Computed values

1. 24R-SiC, +1.5% axial strain along [11-20] at fixed cross-section: PBE average distance from each atom to its closest neighbor 1.900 Å, minimum first-shell coordination distance d_min of C 1.899 Å, distance from carbon to the furthest atom in its first coordination sphere 1.911 Å
2. Hf2TiSnO8 (space group Immm), +1.5% axial strain along [010] at fixed cross-section: PBEsol average distance from each atom to its closest neighbor 2.021 Å, minimum first-shell coordination distance d_min of Hf 2.072 Å, distance from hafnium to the furthest atom in its first coordination sphere 2.086 Å
3. BaCaZr2O6 (space group Amm2), at the lattice parameters of BaSrZr2O6: PBE average distance from each atom to its closest neighbor 2.166 Å, ⟨d_NN⟩ (Ca site, 12-fold coordination) 2.939 Å
4. SrPbO3 (space group P3m1): PBE (remark: doubtful) average distance from each atom to its closest neighbor 2.305 Å
5. Ag3Na5O4 (space group I4/mmm), at the lattice parameters of In3Na5O4: PBE average distance from each atom to its closest neighbor 2.287 Å, ⟨d_NN⟩ (Ag site, 2-fold coordination) 2.204 Å
6. CsAuBr2Cl (space group Cm), +2.25% shear strain between [100] and [010]: PBEsol average distance from each atom to its closest neighbor 2.685 Å, minimum first-shell coordination distance d_min of Cs 3.742 Å, distance from cesium to the furthest atom in its first coordination sphere 3.905 Å
7. HfZrO4 (space group Pc), -2.4% uniaxial strain along [001], other dimensions held: PBEsol average distance from each atom to its closest neighbor 2.055 Å, minimum first-shell coordination distance d_min of O 2.026 Å, distance from oxygen to the furthest atom in its first coordination sphere 2.226 Å
8. TiN (space group P63/mmc), at the lattice parameters of MoN: PBEsol average distance from each atom to its closest neighbor 2.155 Å, ⟨d_NN⟩ (Ti site, 6-fold coordination) 2.155 Å